Calculated properties

At the r²SCAN+rVV10 with PBEsol's Born charges and ε∞ level, a perovskite SrTiO₃ supercell of 4 formula units with 1 Ti replaced by Y and another 1 by Nb (lowest-energy config. found, stress = 0, SG P1, pseudocubic a ≤ b ≤ c, single domain, 0 K, const. strain) (remark: this method missed its lab check; the cell is polar, so this may be a frozen ferroelectric's response; omits the quantum motion that keeps real SrTiO3 non-polar) shows an orientationally averaged static dielectric constant of 39.3, a static relative permittivity along the a axis of 36.9, a static dielectric constant along b of 37.1 and a static εr along c of 43.8.
At the DFT (LDA) level, tetragonal (P42/nmc) ZrO2 with La on 6.25% of the cation sites, Ge on 3.12% of the cation sites and compensating vacancies on 1.56% of the O sites (stress-free, one quasi-random Zr29La2GeO63 cell) (remark: the same calculation in r2SCAN+rVV10 missed its lab check) shows a direction-averaged clamped-strain static permittivity of 35.0, a smallest principal static relative permittivity, strain-clamped of 24.8, an intermediate principal static dielectric constant (strain-clamped) of 38.7 and a largest principal static relative permittivity ε^S of 41.4.
At the DFT-HSE06 level, Sn-doped m-HfO₂ (space group P21/c), 3.12 cat.% Sn, with uncompensated O vacancies at 1.56% of O sites (stress-free, Hf₃₁SnO₆₃ SQS supercell, one configuration) (remark: not checked against measurements) shows a direction-averaged clamped-strain static permittivity of 17.7, a mean electronic dielectric constant of 4.37, a smallest principal static relative permittivity, strain-clamped of 15.0, an intermediate principal static dielectric constant (strain-clamped) of 18.3 and a largest principal static relative permittivity ε^S of 19.8.
At the r²SCAN+rVV10 with PBEsol's Born charges and ε∞ level, rutile TiO2 with 1 Ge for Ti in 8 formula units ((101) film clamped to the lattice of IrO2, space group P-1, the ideal rutile cell's axes, single domain at 0 K and fixed strain) (remark: this method missed its lab check; undoped rutile TiO2 comes out much too soft) shows an orientationally averaged static dielectric constant of 134, a total (electronic + ionic) out-of-plane dielectric constant of 148, a static relative permittivity along the a axis of 143, a static dielectric constant along b of 111 and a static εr along c of 147.
At the r²SCAN+rVV10 level, lutetium and niobium co-doped HfO₂, monoclinic P21/c polymorph, 6.25% and 6.25% of cation sites respectively (stress-free, Hf₂₈Lu₂Nb₂O₆₄ SQS supercell, one configuration) shows a direction-averaged clamped-strain static permittivity of 18.2, a smallest principal static relative permittivity, strain-clamped of 14.7, an intermediate principal static dielectric constant (strain-clamped) of 19.1 and a largest principal static relative permittivity ε^S of 20.7.
At the DFT-PBEsol level, a perovskite (CaTiO₃)_8 cell with 1 O missing and Ga occupying 2 of the Ti positions (stress-free Pm cell, most stable ordering found, pseudocubic frame with a ≤ b ≤ c, single-domain state at 0 K, strain held fixed) (remark: the same calculation in r2SCAN+rVV10 missed its lab check; functionals disagree over twofold along one direction; the cell is polar, so this may be a frozen ferroelectric's response; r2SCAN+rVV10 overestimates undoped CaTiO3's permittivity) shows an orientationally averaged static dielectric constant of 160, a static relative permittivity along the a axis of 86.9, a static dielectric constant along b of 83.0 and a static εr along c of 309.
At the DFT (LDA) level, monoclinic (P21/c) HfO2 with Si on 3.12% of the cation sites and uncompensated vacancies on 1.56% of the O sites (stress-free, one quasi-random Hf31SiO63 cell) (remark: not checked against measurements) shows a direction-averaged clamped-strain static permittivity of 17.6, a mean electronic dielectric constant of 5.11, a smallest principal static relative permittivity, strain-clamped of 14.3, an intermediate principal static dielectric constant (strain-clamped) of 18.0 and a largest principal static relative permittivity ε^S of 20.6.
According to r²SCAN+rVV10, t-Hf₀.₅Zr₀.₅O₂ (space group P42/nmc) co-doped with 12.5% Al and 6.25% Si on cation sites plus 3.12% compensating V_O per O site (stress-free, Hf₁₃Zr₁₃Al₄Si₂O₆₂ SQS supercell, one configuration) (remark: this method missed its lab check; the tetragonal cell is distorted, and is tetragonal only on average; linear only in small fields) has a direction-averaged clamped-strain static permittivity of 26.5, a smallest principal static relative permittivity, strain-clamped of 21.1, an intermediate principal static dielectric constant (strain-clamped) of 25.6 and a largest principal static relative permittivity ε^S of 32.7.
According to DFT-r2SCAN, HfO₂:Al (12.5 cat%) in the monoclinic P21/c phase with compensating V_O on 3.12% of sites (epitaxially strained to the (001) plane of the polar phase at -2% biaxial strain, in its own lowest-energy orientation, single Hf₂₈Al₄O₆₂ SQS) (remark: not checked against measurements) has a direction-averaged clamped-strain static permittivity of 17.4, an ε⊥ at constant strain (long axis ∥ film normal, twofold axis in the film plane) of 14.6, a mean electronic dielectric constant of 4.43, a smallest principal static relative permittivity, strain-clamped of 14.4, an intermediate principal static dielectric constant (strain-clamped) of 17.4 and a largest principal static relative permittivity ε^S of 20.5.
At the DFT-PBEsol level, monoclinic (P21/c) ZrO2 with Gd on 12.5% of the cation sites and F on 6.25% of the anion sites (stress-free, one quasi-random Zr28Gd4O60F4 cell) shows a direction-averaged clamped-strain static permittivity of 19.8, a smallest principal static relative permittivity, strain-clamped of 16.8, an intermediate principal static dielectric constant (strain-clamped) of 20.7 and a largest principal static relative permittivity ε^S of 21.7.
At the DFT-r2SCAN level, Pca2₁ HfO₂ with 6.25% Cd on cation sites, compensated by vacancies on 3.12% of O sites (stress-free, Hf₃₀Cd₂O₆₂ SQS supercell, one configuration) shows a direction-averaged clamped-strain static permittivity of 21.1, a static k value along the long a-axis at fixed strain of 19.2, a b-axis static k value at fixed strain of 22.1 and a clamped static relative permittivity along the polar axis c of 22.0.
According to r²SCAN+rVV10, aluminum and phosphorus co-doped Hf₀.₅Zr₀.₅O₂, monoclinic P21/c polymorph, 9.38% and 9.38% of cation sites respectively (stress-free, Hf₁₃Zr₁₃Al₃P₃O₆₄ SQS supercell, one configuration) has a direction-averaged clamped-strain static permittivity of 18.8, a smallest principal static relative permittivity, strain-clamped of 15.7, an intermediate principal static dielectric constant (strain-clamped) of 18.7 and a largest principal static relative permittivity ε^S of 22.0.
At the r²SCAN+rVV10 level, ZrO₂:Be (6.25 cat%) in the monoclinic P21/c phase with compensating V_O on 3.12% of sites (stress-free, Zr₃₀Be₂O₆₂ SQS supercell, one configuration) shows a direction-averaged clamped-strain static permittivity of 18.2, a smallest principal static relative permittivity, strain-clamped of 15.6, an intermediate principal static dielectric constant (strain-clamped) of 18.8 and a largest principal static relative permittivity ε^S of 20.2.
According to DFT-HSE06, polar orthorhombic (Pca21) ZrO2 with Al on 3.12% of the cation sites, Ga on 3.12% of the cation sites and compensating vacancies on 1.56% of the O sites (stress-free, one quasi-random Zr30AlGaO63 cell) has a direction-averaged clamped-strain static permittivity of 27.4, a static k value along the long a-axis at fixed strain of 20.8, a b-axis static k value at fixed strain of 28.0 and a clamped static relative permittivity along the polar axis c of 33.5.
According to DFT-r2SCAN, Si-doped tetragonal ZrO₂ (P42/nmc) with 18.8% of the cation sites substituted (stress-free, Zr₂₆Si₆O₆₄ SQS supercell, one configuration) (remark: the same calculation in r2SCAN+rVV10 missed its lab check; the tetragonal cell is distorted, and is tetragonal only on average) has a direction-averaged clamped-strain static permittivity of 24.6, a smallest principal static relative permittivity, strain-clamped of 19.9, an intermediate principal static dielectric constant (strain-clamped) of 23.6 and a largest principal static relative permittivity ε^S of 30.5.
According to DFT-PBEsol, Ca-substituted polar orthorhombic Hf₀.₅Zr₀.₅O₂ with Ca on 3.12% of cation sites, having compensating vacancies on 1.56% and uncompensated vacancies on 3.12% of its O sites (stress-free, Zr₁₆Hf₁₅CaO₆₁ SQS supercell, one configuration) (remark: not checked against measurements) has a direction-averaged clamped-strain static permittivity of 25.2, a mean electronic dielectric constant of 5.86, a static k value along the long a-axis at fixed strain of 21.8, a b-axis static k value at fixed strain of 27.3 and a clamped static relative permittivity along the polar axis c of 26.7.
According to r²SCAN+rVV10, Pca2₁ ZrO₂ with Ca on 3.12% and Mo on 3.12% of the cation sites (stress-free, Zr₃₀CaMoO₆₄ SQS supercell, one configuration) has a direction-averaged clamped-strain static permittivity of 26.6, a static k value along the long a-axis at fixed strain of 22.3, a b-axis static k value at fixed strain of 28.1 and a clamped static relative permittivity along the polar axis c of 29.3.
At the DFT-HSE06 level, P42/nmc-phase ZrO₂ whose cation sites are 6.25% Y and whose anion sites are 3.12% F (stress-free, Zr₃₀Y₂O₆₂F₂ SQS supercell, one configuration) (remark: the same calculation in r2SCAN+rVV10 missed its lab check) shows a direction-averaged clamped-strain static permittivity of 55.4, a smallest principal static relative permittivity, strain-clamped of 19.2, an intermediate principal static dielectric constant (strain-clamped) of 68.6 and a largest principal static relative permittivity ε^S of 78.4.
According to DFT (LDA), rutile TiO2 with 1 Sn for Ti in 8 formula units ((001) film at +2% biaxial strain, space group P-1, the ideal rutile cell's axes a ≤ b, single domain at 0 K and fixed strain) (remark: the same calculation in r2SCAN+rVV10 missed its lab check; a very soft mode makes the permittivity uncertain normal to the film; functionals disagree on whether it's polar; undoped rutile TiO2 comes out much too soft) has an orientationally averaged static dielectric constant of 486, a total (electronic + ionic) out-of-plane dielectric constant of 211, a static relative permittivity along the a axis of 530, a static dielectric constant along b of 720 and a static εr along c of 211.
According to DFT-PBEsol, tetragonal (P42/nmc) HfO2 with Mn on 6.25% of the cation sites and compensating vacancies on 3.12% of the O sites (stress-free, one quasi-random Hf30Mn2O62 cell) (remark: the same calculation in r2SCAN+rVV10 missed its lab check; the tetragonal cell is distorted, and is tetragonal only on average) has a direction-averaged clamped-strain static permittivity of 29.5, a smallest principal static relative permittivity, strain-clamped of 24.4, an intermediate principal static dielectric constant (strain-clamped) of 28.5 and a largest principal static relative permittivity ε^S of 35.5.
According to DFT-r2SCAN, Pca2_1 ZrO₂:Si with 6.25% Si on the cation sublattice and 1.56% uncompensated O vacancies on the O sublattice (stress-free, Zr₃₀Si₂O₆₃ SQS supercell, one configuration) (remark: not checked against measurements) has a direction-averaged clamped-strain static permittivity of 25.8, a mean electronic dielectric constant of 5.10, a static k value along the long a-axis at fixed strain of 20.2, a b-axis static k value at fixed strain of 28.2 and a clamped static relative permittivity along the polar axis c of 29.1.
At the DFT-r2SCAN level, ZrO₂:Al (12.5 cat%) in the monoclinic P21/c phase with compensating V_O on 3.12% of sites (stress-free, Zr₂₈Al₄O₆₂ SQS supercell, one configuration) shows a direction-averaged clamped-strain static permittivity of 20.5, a smallest principal static relative permittivity, strain-clamped of 17.0, an intermediate principal static dielectric constant (strain-clamped) of 20.9 and a largest principal static relative permittivity ε^S of 23.7.
According to r²SCAN+rVV10, monoclinic (P21/c) HfO2 with Y on 6.25% of the cation sites and Ta on 6.25% of the cation sites (clamped to the polar phase's (001) plane at 0% biaxial strain, in its own lowest orientation, one quasi-random Hf28Y2Ta2O64 cell) (remark: not checked against measurements) has a direction-averaged clamped-strain static permittivity of 17.9, an ε⊥ at constant strain (long axis ∥ film normal, twofold axis in the film plane) of 14.9, a mean electronic dielectric constant of 4.64, a smallest principal static relative permittivity, strain-clamped of 14.5, an intermediate principal static dielectric constant (strain-clamped) of 19.2 and a largest principal static relative permittivity ε^S of 19.9.
At the DFT (LDA) level, perovskite (BaTiO₃)_8 containing 1 substitutional Hf at Ti positions (single-domain R3m phase at 0 K, strain fixed at the stress-free geometry, pseudocubic a ≤ b ≤ c) (remark: the same calculation in r2SCAN+rVV10 missed its lab check; the cell is polar, so this may be a frozen ferroelectric's response) shows an orientationally averaged static dielectric constant of 57.4, a static relative permittivity along the a axis of 57.4, a static dielectric constant along b of 57.4 and a static εr along c of 57.4.